When arsenic replacing oxygen (As_O) in monoclinic zirconia (space group P2_1/c) (in its lowest form at each charge) is calculated with DFT-HSE06 (remark: not checked against measurements), the formation energy change ΔE_form at the VBM for defect charge -1 and a -1.5% hydrostatic change in cell volume is 124 meV, the formation energy change ΔE_form at the VBM for defect charge -1 and a +1.5% hydrostatic change in cell volume is -131 meV, the change in defect formation energy at -2% biaxial strain in the (001) plane for charge state -1, with the Fermi level at the VBM is 860 meV, the change in defect formation energy at +2% biaxial strain in the (001) plane for charge state -1, with the Fermi level at the VBM is -759 meV, the formation energy relative to the unstrained crystal at -1% strain under [100] uniaxial stress, charge -1, Fermi energy at the valence band edge is 46 meV and the formation energy relative to the unstrained crystal at +1% strain under [100] uniaxial stress, charge -1, Fermi energy at the valence band edge is -62 meV.

We ran r2SCAN+rVV10 on the etch step *Ti + *OH + HF(g) + NH3(g) → *Ti-F + H2O(g) + NH3(g) (HF turning OH into H2O, with NH3 as the proton's relay) on hydroxylated anatase TiO2(001), with 4.7 terminal OH per nm² (1.28 nm² cell) and found that its ZPE correction to the reaction energy (separated reactants → separated products) is 0.01 eV.

We ran ωB97M-V//ωB97X-D3(BJ) on gaseous MoOBr2 (name: dibromooxomolybdenum) and found that its ΔE for cation relaxation from the neutral equilibrium structure is -0.29 eV and its negative-ion energy change on relaxing from the neutral's geometry is -0.11 eV.

When Mg segregant at the Ti-terminated Mo(110)/TiN(111) coincidence interface (one solute atom per 0.98 nm², matched at 14:13 surface cells, rotated by 0.8°, TiN strained by 0.2% and -2.7%) is calculated with RPBE (remark: not checked against measurements; an idealized interface, with no sites tried inside the TiN), the minimum segregation energy over all sites, relative to a substitutional site in bulk Mo (negative if bound) is -0.02 eV.

When a phosphorus–nitrogen defect pair (P_C–N_C) in 4H-silicon carbide (4H polytype, charge +1, spin 1/2, on the hexagonal site of C and the hexagonal site of C, about C1 symmetry, nucleus: N with 4 Si at 1.88 to 1.90 Å, part of the defect, 1.88 Å from the atom with the most spin) is calculated with DD-PBE0 on HSE06 geometries (remark: sensitive to the k-mesh), the ¹⁴N isotropic hyperfine coupling constant is 52.1 MHz, the axial part b of the ¹⁴N hyperfine interaction (A∥ = a_iso + 2b) is 1.31 MHz, the ¹⁴N nuclear quadrupole coupling constant is -0.75 MHz and the integrated spin magnetization in the atom's Voronoi volume is 0.052 electrons.

When the gas-phase reaction PH2(NiPr2) → PH2 + NiPr2 is calculated with a collision-limit estimate on PBE0-D3(BJ) (remark: not checked against measurements), the upper-limit estimate of log10(k∞ / s⁻¹) at T = 200 °C is -9.3, the upper-limit estimate of log10(k∞ / s⁻¹) at T = 300 °C is -4.3 and the upper-limit estimate of log10(k∞ / s⁻¹) at T = 400 °C is -0.9.

We ran r2SCAN-D4//ωB97X-D3(BJ) on the gas-phase dissociative electron attachment e⁻ + 2-C4F6 → CF3CC⁻ + CF3 (parent molecule: hexafluoro-2-butyne) (remark: not checked against measurements) and found that its thermochemical threshold at 0 K is 1.16 eV.

We ran RPBE on H2 adsorbed on bare Rh(111) (coverage 1.01 per nm², intact) (remark: the same calculation in r2SCAN+rVV10 missed its lab check; partly dissociated, with a bond stretched by over 18%; at best metastable, as a reacted form is lower in r2SCAN+rVV10) and found that its E_slab+ads − E_slab − E_ads,free is -0.25 eV.

We ran ωB97M-V/SMD//B3LYP-D4 on the seventh transition state in the aqueous cleavage of the Si-N bond of SiF3-NHSiH3 (a cluster model of silicon nitride) by water (helped by H2PO4⁻) (3 further explicit waters, etchant at 1 mol/L, associative path; at this point: H transfer) and found that its WBI(Si–N_leaving) is 0.42, its central Si atomic charge (IAO) is 1.93 e and its charge of the departing N atom in the intrinsic atomic orbital basis is -0.93 e.

When the gas-phase reaction CH3CH2CH3 → C2H5 + CH3 is calculated with rev-vdW-DF2//PBE0-D3(BJ), the molar enthalpy of reaction at 298 K is 365.4 kJ/mol.

When Fe on Al's site in wurtzite AlN (space group P63mc) (in its lowest form at each charge) is calculated with DFT-HSE06 (remark: not checked against measurements), the lowest principal value of the force dipole tensor at defect charge q = +1, Fermi level at the top of the valence band (positive when it dilates the crystal) is 1.0 eV, the elastic dipole tensor, middle principal component, q = +1, EF at VBM, positive if the defect expands the lattice is 1.0 eV and the P1 in the +1 charge state for EF = Ev (elastic dipole principal values ordered P1 ≥ P2 ≥ P3, positive for dilatation of the crystal) is 3.1 eV.

When the ligand transfer F* + BCl3 → Cl* + BFCl2, which hands Cl to a top Hf atom (originally bonded to 6 F) on HfF4 in amorphous form (1.39 nm² cell) is calculated with ωB97M-V//r2SCAN+rVV10 (remark: r2SCAN+rVV10 missed its lab check on barriers; a lower path may exist; much of the barrier may be the way back from a partly reacted state; one site of one small amorphous model), the energy of the transition state relative to the isolated reactants is -0.38 eV, the reverse barrier from the adsorbed products is 0.37 eV and the largest cumulative energy rise from any state to a later one on the reaction and desorption pathway is 0.32 eV.

We ran PW6B95-D3(BJ)//ωB97X-D3(BJ) on the vapor-phase ligand metathesis of MoF5 with SiH2Cl2 giving MoClF4 and SiH2ClF (remark: not checked against measurements) and found that its activation enthalpy ΔH‡ at 298 K for the doublet pathway from isolated reactants is 7.0 kJ/mol.

When CH3CC(ads) on IrAl(110) with Al/Ir termination is calculated with optB88-vdW//rev-vdW-DF2 (remark: the same calculation in rev-vdW-DF2 missed its lab check), the formation energy with CH4(g) and H2(g) as reference states is 3.33 eV.

When the reaction O-H* + HfCl4 → O-HfCl3* + HCl at a full inhibitor layer of aniline (bound by aniline + OH* → C6H6N* + H2O; 4.5 per nm²), less one molecule per cell, on non-crystalline Al2O3 with 7.2 surface OH groups per square nanometer (1.11 nm² cell) is calculated with rev-vdW-DF2//r2SCAN+rVV10 (remark: not checked against measurements; one patch of a glass that a learned potential made; the slab has a lower form), the overall energy change of reaction from isolated reactants to isolated products is -0.45 eV.

We ran RPBE ΔSCF on r2SCAN+rVV10 geometries on a Cl atom (bonded to Mo, and to Ni of the surface) of intact adsorbed MoO2Cl2 on bare NiSi (010) substrate (Pnma axes, b < a, c) (coverage 0.89 per nm²) (remark: not checked against measurements; the thin slab distorts; the surface is metastable, as it has a lower form) and found that its Cl 2p3/2 core-level shift (CLS) from Cl bound to Mo in gas-phase MoO2Cl2 after conversion to the vacuum scale by adding the adsorbate-free surface's work function is -3.23 eV.

When randomly placed P atoms on Ru sites in Ru (space group P63/mmc) (12.0 per 100 lattice sites) is calculated with DFT-PBEsol, the crystallographic density Dx is 11.7 g/cm^3 and the volume change relative to the perfect crystal with the same number of lattice sites (uncertainty at least 0.5 percentage points) is -0.5 %.

When gaseous RuF3 is calculated with PBE0-D3(BJ), the shortest Ru-F bond in the coordination sphere of the central atom is 1.842 Å, the longest Ru–F distance from central atom to ligand is 1.857 Å, the IAO atomic charge at the Ru center is 1.57 e and the QTAIM atomic charge q(Ru) at the central atom is 1.77 e.

We ran LAK on r2SCAN geometries on Ge:Si (Fd-3m, [Si] = 3.4×10²⁰ cm⁻³, 0.781% of Ge sites) (periodic array of neutral dopants, at the undoped r2SCAN lattice, no spin-orbit coupling, conduction band edge taken at L) (remark: not checked against measurements) and found that its electron–dopant coupling strength (RMS matrix element × cell volume, Δk = 0.96 Å⁻¹, 0.02 eV from the CB edge) is 14 eV Å³.

We ran CCSD(T)//ωB97X-D3(BJ) on the removal of NH2 from gaseous SiH2(NH2)2 to leave SiH2(NH2) (remark: not checked against measurements) and found that its bond dissociation energy (BDE) at 0 K is 4.56 eV.

When an O atom (bonded to 2 In and 1 Ga; 2.60 Å from the defect) at an O vacancy holding one H (charge -1; as H on metal; the missing O was bonded to 1 In, 1 Ga and 2 Zn; nearest metals In at 1.8 Å, Zn at 2.0 Å, Zn at 2.3 Å, Ga at 2.7 Å and Ga at 3.5 Å) in amorphous In-Ga-Zn oxide (In:Ga:Zn = 2:1:1) is calculated with HSE06 on r2SCAN geometries (remark: such values missed their lab check; a learned potential made the glass; it may ionize in a larger cell; metals trap two of the electrons, and in HSE06 such forms are almost never as stable as charge +1; the sign means little, as η is near 1), the ¹⁷O C_Q is -3.56 MHz.

When gaseous AlCl2(NHMe) is calculated with PBE0-D3(BJ), the permanent electric dipole moment is 2.34 D, the HOMO level is -7.31 eV, the calculated H-L gap is 6.40 eV, the vibrational zero-point energy is 152.3 kJ/mol, the standard molar entropy S°_m(298 K) is 361 J/(mol K) and the harmonic IR peak position of the most intense band is 614 cm⁻¹.

We ran r2SCAN-D4//ωB97X-D3(BJ) on gaseous ZrEt (name: ethylzirconium) (remark: a ground state's spin is unsure) and found that its electronic energy of the quartet relative to the doublet is -0.14 eV.

We ran B2GP-PLYP-D3(BJ)//ωB97X-D3(BJ) on the gas-phase dissociative ionization e⁻ + SiEt2Cl → SiEt2 + Cl⁺ + 2 e⁻ (remark: not checked against measurements) and found that its thermochemical threshold at 0 K is 16.72 eV.